Zr5Pb3Te in P63/mcm, neutral Zr vacancy (7-fold site), 36-atom cell, from the pure elements; PBEsol; energy of formation: 1.38 eV